First-principles data

the (210) cubic AlCu₄ surface (P2₁3) was studied in r2SCAN, where its work function equals 4.53 eV.
the (101̄7) rhombohedral La₅Sb₄S surface (R3̄m) was studied in r²SCAN+rVV10, where its work function equals 3.40 eV.
Within r2SCAN, the (133) orthorhombic W₂Si surface (Fddd) is found to have a work function of 4.39 eV.
the (011̄2) rhombohedral Zn₃RuCa₂ surface (R3̄m) was studied in r2SCAN, where its work function equals 3.02 eV.
Within r2SCAN, the (101) surface of NbRuB (Pmma) is found to have a work function of 3.94 eV.
Within r2SCAN, the (112) surface of Ho2Co2Ga (Immm) is found to have a work function of 3.52 eV.
Within r2SCAN, the (112̄0) hexagonal AlSc₂ surface (P6₃/mmc) is found to have a work function of 3.71 eV.
Within r2SCAN, the (011̄5) rhombohedral Ni₉Gd₂La surface (R3̄m) is found to have a work function of 3.36 eV.
Within r2SCAN, the (101̄2) hexagonal InYCa surface (P6₃/mmc) is found to have a work function of 3.30 eV.
Within r²SCAN+rVV10, the (110) surface of CeRu2CP (Cmcm) is found to have a work function of 2.10 eV.
Within r²SCAN+rVV10, the (001) tetragonal RuLaSi surface (P4/nmm) is found to have a work function of 2.47 eV.
Within r2SCAN, the (110) D03 Co₃Fe surface is found to have a work function of 4.84 eV.